r²SCAN run on monoclinic Ti3O5 (C2/m, #12) finished: net magnetic moment μ = 0.00 μ_B/atom
r2SCAN+U run on Mg6ThO8 (P4/nmm) finished: net magnetic moment μ = 0.00 μ_B/atom
r2SCAN+rVV10 run on trigonal Al5Ga4Sb9 (P3m1, #156) finished: net magnetic moment μ = 0.00 μ_B/atom
r²SCAN run on tetragonal CuBa10B5N12 (I-42m, #121) finished: net magnetic moment μ = 0.00 μ_B/atom
r²SCAN run on monoclinic Li2As7Te12 (Cm, #8) finished: net magnetic moment μ = 0.00 μ_B/atom
r²SCAN run on YB3O6 (C2) finished: net magnetic moment μ = 0.00 μ_B/atom
r2SCAN+rVV10 run on CsC7Te (R-3) finished: net magnetic moment μ = 0.00 μ_B/atom
r2SCAN+rVV10 run on rhombohedral Li3GeS (R-3m, #166) finished: net magnetic moment μ = 0.00 μ_B/atom
r2SCAN+rVV10 run on rhombohedral Mg3CdO2F6 (R-3, #148) finished: net magnetic moment μ = 0.00 μ_B/atom
r2SCAN+U run on monoclinic Ti10O13 (C2/m, #12) finished: net magnetic moment μ = 0.00 μ_B/atom
r²SCAN run on tetragonal VMn4N5 (P4/nmm, #129) finished: net magnetic moment μ = 0.00 μ_B/atom
PBEsol run on hexagonal TaTi2AlN4 (P63/mmc, #194) finished: net magnetic moment μ = 0.00 μ_B/atom